Simulation summary

Crystal, Space group, System, Theory, Remark, Result
a-InGaZnO4 at a low density of 5.24 g/cm³, -, "O atom (bonded to 2 In, 1 Ga and 1 Zn; 2.96 Å from the defect) at an O vacancy holding one H (charge -1; as H on metal; the missing O was bonded to 2 Ga and 1 Zn; nearest metals Zn at 1.5 Å, Ga at 1.7 Å, Ga at 2.1 Å, In at 3.3 Å and In at 3.8 Å)", LAK on r2SCAN geometries, "such values missed their lab check; a learned potential made the glass; metals trap two of the electrons, and in HSE06 such forms are almost never as stable as charge +1", C_Q(¹⁷O) 1.61 MHz
clean W(110) surface, -, "reaction C4H10O3P* + H2O → BuPO3H2 + OH* at a full inhibitor layer of butylphosphonic acid (bound by BuPO3H2 → PC4H10O3* + ½ H2; 5.4 per nm²), 1.48 nm² periodic slab model", r2SCAN+rVV10, this method missed its lab check on layers' densities and losses, reaction barrier from the adsorbed state 1.10 eV; transition-state energy referenced to the reactants at infinite separation 0.76 eV; overall energy change from isolated reactants to isolated products (with annealing of the surface) 1.61 eV
"dried non-crystalline SiO2 with strained, surface-exposed Si and free OH at an areal density of 1.4 nm⁻²", -, "N atom (bonded to H and 2 C, and to Si of the surface) of intact adsorbed HNMe2, surface coverage 0.69 nm⁻²", HSE06 ΔSCF on r2SCAN+rVV10 geometries, "its lab check passed, but had no case like this; one small patch, and a learned potential made the glass; the surface is metastable, as it has a lower form", N 1s core-electron binding energy (CEBE) from the adsorbate-free substrate's vacuum level on a scale anchored to one measured line 407.55 eV
zircon (ZrSiO4), -, Zn atom occupying a Zr lattice site (Zn_Zr), hybrid DFT (HSE06), a further charge may be stable, highest stable charge state 0.00 e; lowest stable charge state -2 e
"dipolar dissociation (DD) channel e + CF3CH2CHF2 → H⁻ + [CHF2CHCF3]⁺ + e (gas phase, rearranged cation)", -, "parent molecule: 1,1,1,3,3-pentafluoropropane", CCSD(T)//ωB97X-D3(BJ), not checked against measurements, thermochemical onset at 0 K 12.87 eV
2H-MoS2, P63/mmc, "O on S's site next to a vacancy of Mo, 2H polytype, at the measured lattice, charge -2, atom: S with 1 S at 2.04 Å and 2 Mo at 2.40 to 2.42 Å, 1.7 Å from the defect", PBEsol ΔSCF on r2SCAN geometries, "such values missed their lab check, which had only other elements", S 2p binding energy shift with respect to the pristine bulk 0.32 eV
clean α-Al2O3(0001) surface, -, "etch step *OH + *OH → *O + H2O(g) (H2O forming from OH and a neighbouring OH; once the site has reacted with 2 HF), in-plane supercell area: 1.37 nm2", transition-state theory on HSE06-D3(BJ)//r2SCAN+rVV10, not checked against measurements; the initial surface may have a lower form; the products lie above the transition state, lg(k/s⁻¹) for passage over the barrier at 25 °C -11.8; lg(k/s⁻¹) for passage over the barrier at 250 °C -0.8; lg(k/s⁻¹) for passage over the barrier at 600 °C 5.0
clean Ru(0001) surface, -, "reaction CoCp(CO)2 → C7H4CoO2* + H* (by C-H scission; CoCp(CO)2 = dicarbonyl(cyclopentadienyl)cobalt) at a full inhibitor layer of butanethiol (bound by BuSH → C4H9S* + ½ H2; 5.7 per nm²), less one molecule per cell,, 1.57 nm² periodic slab model", rev-vdW-DF2//r2SCAN+rVV10, not checked against measurements, "transition-state energy referenced to the reactants at infinite separation 0.39 eV; reaction barrier from the adsorbed state 0.81 eV; TS energy on the inhibited surface relative to that on the uninhibited surface, each at its best site 3.11 eV; reaction energy from the separated reactants to the adsorbed products -0.05 eV"